DFT results

compound & space group & system & method & remark & result & experiment \\
\hline
TeSe & P3_221 & -1.6% (0001) biaxial strain & PET-OMat-S+D3(BJ) (machine-learned potential) & - & energy relative to the unstrained structure 1.337 meV per atom; average of the two in-plane principal stresses (tension taken as positive) -0.486 GPa & - \\
GaB3N2Sb2 & Pmm2 & - & rVV10 & without LO-TO splitting & maximum zone-center phonon frequency (no LO-TO splitting) 1336 cm-1 & - \\
SiGe & P-3m1 & +2.4% (11-20) biaxial strain & DFT (PBE) & - & cell parameter a 4.014 angstrom; cell parameter along the c axis 6.684 angstrom; ρ 3.647 g/cm^3; mean nearest-neighbor separation 2.444 angstrom; shortest bond length from Si to its first coordination sphere 2.419 angstrom; maximum first-shell Si–neighbour separation r_max 2.490 angstrom & - \\
Zr4Pb4C5Ge3 & P3m1 & - & DFT-LDA & doubtful: it includes the strain energy of another functional's geometry & formation energy per atom 0.7 eV/atom & - \\
SnWO5 & Amm2 & - & vdW-DF & doubtful: the gap is so narrow that the bands may be inverted & electron effective mass m* 0.27 m₀ & - \\
Ba2Ni5Ge4 & C2/m & - & DFT (PBE) & - & mean atomic volume 19 A^3/atom & - \\
CdIn2Se4 & I-42m & +1.2% biaxial strain in the (001) plane & DFT (PBEsol) & - & cell parameter a 5.841 angstrom; cell parameter along the c axis 11.61 angstrom; ρ 5.518 g/cm^3; mean nearest-neighbor separation 2.620 angstrom; shortest bond length from In to its first coordination sphere 2.615 angstrom; maximum first-shell In–neighbour separation r_max 2.615 angstrom & unstrained CdIn2Se4 (P-42m): density 5.54 g/cm³ (direct experimental density, not x-ray) \\
A15 V3Si & Pm-3n & -1% (001) biaxial strain & PW91 & - & mean density of states in a window of roughly ±0.2 eV centred on EF 1.444 states/eV per atom & - \\